DFT results

At the DFT-r2SCAN level, KCuC2 (space group P42/mmc) shows a Frohlich constant for electrons of 1.94, an electron-polaron binding energy E$_{b}$ of 35 meV, a polaronic electron mass of 0.56 m_0 and an average energy of the polar longitudinal-optic modes of 18 meV.

According to DFT-r2SCAN, BIBO (BIBO) has a piezoelectric stress coefficient e$_{33}$ maximized over crystal orientation of 1.12 C m⁻², a largest longitudinal piezoelectric modulus d of 39.3 pC/N, a max. piezo charge constant d (shear mode) of 48.2 pC/N, a hydrostatic charge coefficient d$_{h}$ (absolute value) of 25.8 pC/N, a maximum longitudinal piezoelectric voltage coefficient of 560 mV m/N and a largest squared electromechanical coupling coefficient for thickness vibration of 21.6 %.

According to DFT-r2SCAN, Sr2ScGaS5 (space group Cmc21) has a piezoelectric stress coefficient e$_{33}$ maximized over crystal orientation of 0.17 C m⁻², a largest longitudinal piezoelectric modulus d of 2.0 pC/N, a max. piezo charge constant d (shear mode) of 5.0 pC/N, a hydrostatic charge coefficient d$_{h}$ (absolute value) of 2.7 pC/N, a maximum longitudinal piezoelectric voltage coefficient of 17.5 mV m/N and a largest squared electromechanical coupling coefficient for thickness vibration of 0.2 %.

At the r²SCAN+rVV10 level, Ba$_{2}$Ca$_{2}$SbAsO (space group I4mm) (for T = 600 K) shows a median group velocity of heat-carrying phonons along the direction of lowest thermal conductivity of 2.0 km s⁻¹ and a median τ$_{ph}$ (heat carriers, lowest-κ direction) of 16 ps.